| compound | case | functional | vertical ionization potential [eV] |
|---|---|---|---|
| gaseous SeMe(iPr) | name: isopropyl(methyl)selenium | CCSD(T)//ωB97X-D3(BJ) | 8.18 |